DFT results

compound	system	method	remark	result
clean Rh(111)	F atom (bonded to Ti, and to Rh of the surface; one of 3 alike) of intact adsorbed TiF4, areal coverage of 1.01 per square nanometer	r²SCAN+rVV10	-	bonded F–Ti distance 1.92 Å; interatomic distance of the F-Rh bond (adsorbate to substrate) 2.19 Å; vertical distance above the highest heavy atom of the adsorbate-free surface 2.2 Å
clean TiN(100)	F atom (bonded to Ti of the surface) of reacted hexafluorobutadiene (split into C4F5 (on Ti) and F (on Ti)), areal coverage of 0.86 per square nanometer	r²SCAN+rVV10	other products may be lower	interatomic distance of the F-Ti bond (adsorbate to substrate) 1.81 Å; vertical distance above the highest heavy atom of the adsorbate-free surface 1.9 Å
hydroxylated α-Al2O3(0001) surface with 15.3 bridging OH groups per nm²	F atom (bonded to Ti; accepting 2 H bonds from O; one of 2 alike) of intact adsorbed TiF4, areal coverage of 0.73 per square nanometer	r²SCAN+rVV10	-	bonded F–Ti distance 1.84 Å; min. accepted H-bond length (H···A, donor O) 1.83 Å; vertical distance above the highest heavy atom of the adsorbate-free surface 2.2 Å